Computed values

Task: estimate the MACE-MPA-0 (machine-learned potential) result for ordered Hg0.375Zn0.625S0.75Se0.25 (No. 156) (+1.6% biaxial strain in (0001), no Poisson relaxation).
Answer: energy relative to the unstrained structure 4.170 meV/atom and average in-plane normal stress (+ tensile, − compressive) 1.717 GPa